CsCuSe4 (P212121), neutral Cu vacancy, 48-atom cell by PBEsol → mean outward displacement of first-shell atoms from the defect site 0.089 Å, largest displacement of a host atom 0.202 Å
Cu$_5$Zn$_6$ (Immm), neutral point defect Zn$_\text{Cu}$ (site 2 of 3), 33-atom cell by PBEsol → mean outward displacement of first-shell atoms from the defect site 0.034 Å, largest displacement of a host atom 0.076 Å
CaCoPdGe2 (I-4m2), neutral Pd-on-Co antisite, 25-atom cell by r2SCAN → mean outward displacement of first-shell atoms from the defect site 0.144 Å, largest displacement of a host atom 0.149 Å
ZrNi$_4$Cu (F$\bar{4}$3m), neutral point defect Zr$_\text{Cu}$, 24-atom cell by r2SCAN → mean outward displacement of first-shell atoms from the defect site 0.029 Å, largest displacement of a host atom 0.138 Å
K2NaI3 (Immm), neutral Na vacancy, 30-atom cell by r2SCAN → mean outward displacement of first-shell atoms from the defect site 0.224 Å, largest displacement of a host atom 0.372 Å
Ga$_6$PAs$_2$Sb$_3$ (Cm), neutral point defect P$_\text{Ga}$ (next to 2 As and 2 Sb), 36-atom cell by r2SCAN → mean outward displacement of first-shell atoms from the defect site 0.047 Å, largest displacement of a host atom 0.194 Å
RuCo$_3$Cu$_2$ (Amm2), neutral point defect V$_\text{Cu}$ (next to 6 Co and 6 Cu), 36-atom cell by PBEsol → mean outward displacement of first-shell atoms from the defect site -0.026 Å, largest displacement of a host atom 0.045 Å
Mg5ZnO6 (R32), neutral Mg-on-Zn antisite, 48-atom cell by r2SCAN → mean outward displacement of first-shell atoms from the defect site -0.022 Å, largest displacement of a host atom 0.044 Å
Nb$_2$Co$_3$Cu (R$\bar{3}$m), neutral point defect Cu$_\text{Co}$, 24-atom cell by r2SCAN → mean outward displacement of first-shell atoms from the defect site 0.007 Å, largest displacement of a host atom 0.047 Å
SrAuBiSe3 (P21/m), neutral Se vacancy (next to 2 Bi, 2 Se and 3 Sr), 24-atom cell by r2SCAN → mean outward displacement of first-shell atoms from the defect site -0.089 Å, largest displacement of a host atom 0.310 Å
Pd$_6$Sn$_2$P (P31m), neutral point defect V$_\text{Pd}$ (10-fold site), 27-atom cell by r2SCAN → mean outward displacement of first-shell atoms from the defect site -0.002 Å, largest displacement of a host atom 0.153 Å
WCoGe$_2$Si$_2$ (P4/mmm), neutral point defect W$_\text{Ge}$, 24-atom cell by r2SCAN → mean outward displacement of first-shell atoms from the defect site 0.061 Å, largest displacement of a host atom 0.400 Å
FrBrCl3 (P1), neutral Cl vacancy (site 1 of 6), 30-atom cell by r2SCAN → mean outward displacement of first-shell atoms from the defect site -0.381 Å, largest displacement of a host atom 0.478 Å
Hf$_3$Ru$_4$Al (R$\bar{3}$m), neutral point defect V$_\text{Ru}$ (14-fold site), 32-atom cell by r2SCAN → mean outward displacement of first-shell atoms from the defect site -0.012 Å, largest displacement of a host atom 0.045 Å
PtNi$_3$GeSi$_3$ (R3), neutral point defect V$_\text{Si}$, 32-atom cell by r2SCAN → mean outward displacement of first-shell atoms from the defect site -0.021 Å, largest displacement of a host atom 0.470 Å
TaSn2S2Se4 (P3m1), neutral Se vacancy (site 2 of 4), 36-atom cell by r2SCAN+D3(BJ) → mean outward displacement of first-shell atoms from the defect site -0.017 Å, largest displacement of a host atom 0.659 Å
Fe8Pt3Ni (Pmmm), neutral Pt vacancy (next to 10 Fe and 2 Ni), 48-atom cell by r2SCAN → mean outward displacement of first-shell atoms from the defect site -0.056 Å, largest displacement of a host atom 0.126 Å
LaAl$_2$Si$_2$ (P$\bar{3}$m1), neutral point defect V$_\text{La}$, 45-atom cell by r2SCAN → mean outward displacement of first-shell atoms from the defect site -0.032 Å, largest displacement of a host atom 0.034 Å
Mn$_2$FeCo$_5$B$_4$ (Cm), neutral point defect V$_\text{Co}$ (site 2 of 5), 36-atom cell by PBEsol → mean outward displacement of first-shell atoms from the defect site -0.033 Å, largest displacement of a host atom 0.086 Å
TaPd$_6$Bi (P4/mmm), neutral point defect Pd$_\text{Bi}$, 32-atom cell by r2SCAN → mean outward displacement of first-shell atoms from the defect site -0.049 Å, largest displacement of a host atom 0.062 Å
LiV3O8 (P21/m), neutral O vacancy (site 7 of 8), 48-atom cell by r2SCAN → mean outward displacement of first-shell atoms from the defect site 0.839 Å, largest displacement of a host atom 0.839 Å
Sr2IrN2 (I4/mmm), neutral N vacancy, 25-atom cell by r2SCAN → mean outward displacement of first-shell atoms from the defect site -0.036 Å, largest displacement of a host atom 0.108 Å
Ca$_2$AsH (Cmcm), neutral point defect V$_\text{H}$, 32-atom cell by r2SCAN → mean outward displacement of first-shell atoms from the defect site 0.032 Å, largest displacement of a host atom 0.062 Å
Ba$_2$Pd$_4$SnSb$_3$ (P$\bar{4}$m2), neutral point defect V$_\text{Sb}$ (4-fold site), 30-atom cell by r2SCAN → mean outward displacement of first-shell atoms from the defect site 0.137 Å, largest displacement of a host atom 0.143 Å